Calculated properties

Within r2SCAN meta-GGA, Na$_{2}$TeBr$_{4}$I$_{2}$ [C2/m, monoclinic] is found to have a mean distance from the Na site to its 5 nearest neighbours of 3.074 Å.